matlockite-type BaFBr (P4/nmm) by DFT-PBE → static permittivity 10.4
InBr (Cmcm, no. 63) by DFT-PBEsol (remark: doubtful) → static permittivity 39.4; vs experiment: static permittivity = 34.7
La2AlGaO6 (P4/mmm), 1 + 1 superlattice by DFT-PBEsol → static permittivity 62.2
AlInGaP2As (Pmm2), 1 + 1 superlattice by DFT-PBE (remark: doubtful) → static permittivity 13.6
GaN by DFT-PBEsol → static permittivity 10.4; vs experiment: static permittivity = 8.9 (300 K)
WMoS4 (P-6m2) by PBE+D3(BJ) → static permittivity 12.3
AlGaPAs (R3m), 1 + 1 superlattice by DFT-PBEsol (remark: doubtful) → static permittivity 12.4
GaBP2O8 (P-4, no. 81), (1,1) superlattice by DFT-PBEsol → static permittivity 5.2
ordered Hf0.5Zr0.5O2 (Pmma, no. 51), (2,2) superlattice by DFT-PBE → static permittivity 15.0; vs experiment: Hf0.5Zr0.5O2 (alloy): static permittivity = 61 (10 nm film, 1 kHz, zero bias, oxygen-deficient (0.1 s ozone dose), mixed orthorhombic/tetragonal, small-signal capacitance)
ScInN2 (P3m1), 1 + 1 superlattice by DFT-PBEsol → static permittivity 13.0
Al2SbAs (Pmn21), 2 + 2 superlattice by DFT-PBE (remark: doubtful) → static permittivity 13.0